Relaxed structures from a DFT study of SiMe3Cl adsorbed on fluorinated α-Al2O3(1-102), with 8.2 terminal F and 8.2 bridging F per nm²

They can include metastable forms and reference structures, such as a clean host or a free molecule. Learned potentials proposed many of the starting structures, and made any amorphous part.

A slab (Al60C3ClF40H9O70Si), relaxed in r2SCAN+rVV10 with the first 60 atoms held:
184
Lattice="10.7983 0 0 0.6738 11.2722 0 0 0 33" pbc="T T F"
F 8.85 0.266 5
F 0.411 1.904 5.001
F 4.666 2.52 5.001
F 7.024 4.159 5.001
F 0.482 4.775 5.001
F 2.84 6.413 5.001
F 7.095 7.029 5
F 9.453 8.667 5.001
F 2.911 9.284 5.001
F 5.269 10.922 5.001
F 1.98 0.335 6.452
F 6.678 0.714 6.452
F 8.594 2.59 6.452
F 2.493 2.968 6.452
F 4.409 4.844 6.452
F 9.107 5.222 6.452
F 11.023 7.099 6.452
F 4.922 7.477 6.452
F 6.838 9.353 6.452
F 0.738 9.731 6.452
Al 8.525 0.551 6.565
Al 0.829 1.789 6.566
Al 4.34 2.805 6.566
Al 7.442 4.043 6.566
Al 10.954 5.06 6.566
Al 3.258 6.297 6.566
Al 6.769 7.314 6.565
Al 9.871 8.552 6.565
Al 2.585 9.569 6.565
Al 5.686 10.806 6.566
O 10.213 0.896 7.395
O 4.372 1.134 7.395
O 6.029 3.15 7.395
O 10.986 3.389 7.395
O 1.844 5.405 7.395
O 6.801 5.643 7.395
O 8.458 7.659 7.395
O 2.617 7.898 7.395
O 4.273 9.914 7.395
O 9.231 10.152 7.395
Al 2.865 0.33 8.176
Al 6.187 1.45 8.176
Al 9.479 2.585 8.176
Al 2.002 3.704 8.176
Al 5.295 4.839 8.176
Al 8.616 5.959 8.176
Al 1.11 7.094 8.176
Al 4.431 8.213 8.176
Al 7.724 9.348 8.176
Al 11.045 10.468 8.176
O 8.004 1.367 8.489
O 1.796 1.802 8.488
O 3.819 3.622 8.489
O 8.411 4.057 8.489
O 10.433 5.876 8.489
O 4.226 6.311 8.489
O 6.248 8.13 8.489
O 10.84 8.565 8.489
O 2.063 10.385 8.489
O 6.655 10.82 8.489
O 5.484 1.725 9.848
O 10.1 2.162 9.849
O 5.905 4.417 9.85
O 7.92 6.237 9.848
O 10.351 10.744 9.849
O 1.311 3.977 9.857
O 1.725 6.659 9.854
O 3.737 8.492 9.852
O 8.339 8.918 9.85
O 4.146 11.178 9.853
Al 8.59 0.927 10.198
Al 1.107 2.051 10.194
Al 4.409 3.181 10.191
Al 7.722 4.301 10.185
Al 11.018 5.434 10.19
Al 3.539 6.558 10.192
Al 6.837 7.696 10.19
Al 10.156 8.816 10.195
Al 2.645 9.953 10.193
Al 5.962 11.076 10.191
O 7.092 0.09 10.906
O 1.23 0.355 10.922
O 2.915 2.355 10.931
O 7.83 2.595 10.866
O 9.528 4.607 10.906
O 3.663 4.855 10.927
O 5.343 6.859 10.914
O 10.277 7.105 10.925
O 1.159 9.101 10.893
O 6.09 9.366 10.911
Al 6.378 1.757 11.639
Al 9.634 2.885 11.623
Al 2.166 4.005 11.645
Al 5.477 5.154 11.624
Al 8.775 6.267 11.628
Al 1.285 7.413 11.631
Al 4.598 8.542 11.621
Al 7.903 9.666 11.628
Al 11.196 10.798 11.64
Al 3.03 0.65 11.651
O 4.846 0.539 11.975
O 9.436 0.97 11.973
O 0.663 2.815 12.009
O 5.285 3.223 11.97
O 7.282 5.053 11.976
O 1.089 5.473 11.981
O 3.101 7.306 11.98
O 7.697 7.726 11.974
O 9.706 9.547 11.976
O 3.512 9.994 11.98
O 8.904 3.144 13.236
O 6.937 1.319 13.338
O 5.196 8.093 13.328
O 7.213 9.902 13.332
O 1.014 10.267 13.274
O 2.343 0.918 13.365
O 2.781 3.623 13.362
O 4.805 5.394 13.354
O 9.359 5.833 13.359
O 0.595 7.635 13.359
Al 5.485 0.108 13.634
Al 4.622 3.485 13.629
Al 7.939 4.56 13.628
Al 0.365 5.758 13.617
Al 3.749 6.888 13.637
Al 7.012 8.014 13.639
Al 2.782 10.271 13.644
Al 1.117 2.339 13.719
Al 10.339 9.16 13.659
Al 8.83 1.364 13.755
O 10.579 1.417 14.378
O 4.728 1.818 14.42
O 2.256 6.097 14.425
O 7.177 6.298 14.443
O 8.822 8.326 14.431
O 3.001 8.574 14.44
O 4.633 10.589 14.422
O 6.419 3.82 14.46
O 0.557 4.144 14.525
O 9.608 10.789 14.484
Al 2.337 4.39 15.035
Al 3.292 0.927 15.177
Al 6.438 2.111 15.242
Al 5.773 5.418 15.235
Al 8.823 6.673 15.24
Al 1.593 7.695 15.213
Al 4.678 8.94 15.242
Al 8.184 9.936 15.255
F 6.302 0.073 15.372
F 8.173 1.879 15.403
F 2.154 2.399 15.367
F 4.083 4.264 15.439
F 10.705 6.481 15.421
F 4.626 6.864 15.375
F 6.508 8.737 15.368
F 11.232 9.085 15.388
F 2.292 10.973 15.368
Al 11.233 11.221 15.368
F 8.994 4.769 15.612
Al 10.642 4.24 16.326
F 1.643 4.568 16.637
F 3.628 0.803 16.773
F 5.969 2.423 16.786
F 10.424 2.698 16.818
F 6.172 5.304 16.826
F 8.469 7.069 16.795
F 1.944 7.414 16.793
F 4.349 9.141 16.828
F 8.508 9.834 16.853
F 11.004 11.263 16.981
H 7.56 3.4 17.981
Cl 10.394 5.412 18.279
H 8.853 2.438 18.735
H 7.123 6.318 18.752
C 8.091 3.198 18.911
H 7.347 2.784 19.6
Si 8.766 4.736 19.646
C 7.631 6.181 19.706
H 8.161 7.103 19.952
H 6.876 6.003 20.478
H 10.501 3.695 21.06
C 9.758 4.483 21.188
H 10.268 5.397 21.497
H 9.086 4.185 21.998

A slab (Al60C3ClF40H9O70Si), relaxed in r2SCAN+rVV10 with the first 60 atoms held:
184
Lattice="10.7983 0 0 0.6738 11.2722 0 0 0 33" pbc="T T F"
F 8.85 0.266 5
F 0.411 1.904 5.001
F 4.666 2.52 5.001
F 7.024 4.159 5.001
F 0.482 4.775 5.001
F 2.84 6.413 5.001
F 7.095 7.029 5
F 9.453 8.667 5.001
F 2.911 9.284 5.001
F 5.269 10.922 5.001
F 1.98 0.335 6.452
F 6.678 0.714 6.452
F 8.594 2.59 6.452
F 2.493 2.968 6.452
F 4.409 4.844 6.452
F 9.107 5.222 6.452
F 11.023 7.099 6.452
F 4.922 7.477 6.452
F 6.838 9.353 6.452
F 0.738 9.731 6.452
Al 8.525 0.551 6.565
Al 0.829 1.789 6.566
Al 4.34 2.805 6.566
Al 7.442 4.043 6.566
Al 10.954 5.06 6.566
Al 3.258 6.297 6.566
Al 6.769 7.314 6.565
Al 9.871 8.552 6.565
Al 2.585 9.569 6.565
Al 5.686 10.806 6.566
O 10.213 0.896 7.395
O 4.372 1.134 7.395
O 6.029 3.15 7.395
O 10.986 3.389 7.395
O 1.844 5.405 7.395
O 6.801 5.643 7.395
O 8.458 7.659 7.395
O 2.617 7.898 7.395
O 4.273 9.914 7.395
O 9.231 10.152 7.395
Al 2.865 0.33 8.176
Al 6.187 1.45 8.176
Al 9.479 2.585 8.176
Al 2.002 3.704 8.176
Al 5.295 4.839 8.176
Al 8.616 5.959 8.176
Al 1.11 7.094 8.176
Al 4.431 8.213 8.176
Al 7.724 9.348 8.176
Al 11.045 10.468 8.176
O 8.004 1.367 8.489
O 1.796 1.802 8.488
O 3.819 3.622 8.489
O 8.411 4.057 8.489
O 10.433 5.876 8.489
O 4.226 6.311 8.489
O 6.248 8.13 8.489
O 10.84 8.565 8.489
O 2.063 10.385 8.489
O 6.655 10.82 8.489
O 10.092 2.157 9.85
O 5.493 1.727 9.851
O 1.308 3.981 9.85
O 5.908 4.412 9.851
O 7.921 6.236 9.851
O 1.723 6.666 9.85
O 3.737 8.49 9.851
O 8.337 8.921 9.851
O 10.35 10.744 9.851
O 4.153 11.175 9.851
Al 8.59 0.929 10.191
Al 1.108 2.051 10.191
Al 4.406 3.183 10.191
Al 7.723 4.306 10.192
Al 11.019 5.439 10.191
Al 3.538 6.56 10.191
Al 6.834 7.693 10.191
Al 10.151 8.814 10.191
Al 2.65 9.947 10.192
Al 5.967 11.07 10.192
O 7.1 0.094 10.913
O 1.23 0.346 10.911
O 2.915 2.347 10.911
O 7.844 2.601 10.912
O 9.528 4.602 10.911
O 3.661 4.855 10.912
O 5.344 6.857 10.912
O 10.273 7.11 10.912
O 1.159 9.111 10.911
O 6.089 9.365 10.912
Al 3.038 0.643 11.633
Al 6.355 1.765 11.635
Al 9.65 2.898 11.632
Al 2.168 4.02 11.631
Al 5.467 5.152 11.633
Al 8.782 6.274 11.633
Al 1.281 7.406 11.633
Al 4.598 8.529 11.633
Al 7.895 9.661 11.633
Al 11.21 10.783 11.632
O 4.853 0.537 11.976
O 9.45 0.967 11.974
O 0.666 2.791 11.973
O 5.268 3.222 11.976
O 7.281 5.046 11.976
O 1.082 5.478 11.973
O 3.096 7.3 11.975
O 7.695 7.731 11.976
O 9.709 9.555 11.976
O 3.511 9.986 11.976
O 2.347 0.893 13.333
O 6.945 1.331 13.34
O 8.962 3.148 13.334
O 2.756 3.583 13.329
O 4.781 5.403 13.334
O 9.369 5.836 13.334
O 0.592 7.656 13.335
O 5.186 8.093 13.332
O 7.208 9.912 13.334
O 0.999 10.344 13.331
Al 1.278 2.363 13.647
Al 4.571 3.497 13.649
Al 0.385 5.753 13.647
Al 3.71 6.873 13.649
Al 10.324 9.127 13.65
Al 2.813 10.264 13.649
Al 5.466 0.109 13.652
Al 8.761 1.247 13.65
Al 7.898 4.618 13.651
Al 7.001 8.008 13.651
O 10.567 1.558 14.426
O 4.731 1.795 14.426
O 6.392 3.817 14.437
O 0.547 4.056 14.424
O 2.2 6.071 14.432
O 7.162 6.306 14.436
O 8.816 8.325 14.434
O 2.973 8.565 14.432
O 4.631 10.579 14.435
O 9.588 10.819 14.437
Al 3.321 0.909 15.258
Al 6.422 2.148 15.261
Al 9.936 3.159 15.27
Al 2.233 4.394 15.251
Al 5.743 5.416 15.256
Al 8.845 6.655 15.268
Al 1.562 7.67 15.258
Al 4.661 8.908 15.26
Al 8.178 9.923 15.263
Al 11.274 11.166 15.265
F 6.354 0.103 15.373
F 8.273 1.998 15.389
F 2.17 2.362 15.365
F 4.081 4.23 15.36
F 8.797 4.611 15.383
F 10.69 6.491 15.376
F 4.588 6.874 15.364
F 6.509 8.746 15.372
F 11.208 9.123 15.373
F 2.319 10.999 15.369
F 10.28 0.174 16.833
F 3.7 0.781 16.832
F 6.025 2.407 16.812
F 10.522 3.012 16.779
F 1.956 4.685 16.827
F 6.11 5.325 16.832
F 8.499 6.959 16.826
F 1.963 7.553 16.828
F 4.338 9.183 16.828
F 8.592 9.808 16.829
H 10.999 5.496 18.177
Cl 8.143 3.721 18.645
H 9.848 6.564 19.006
H 0.501 2.544 19.078
C 10.556 5.745 19.142
H 0.57 6.098 19.784
Si 9.73 4.265 19.901
C 10.874 2.81 20.046
H 10.351 1.936 20.439
H 0.898 3.046 20.727
H 8.247 5.515 21.432
C 8.954 4.69 21.536
H 8.418 3.835 21.952
H 9.722 4.99 22.254
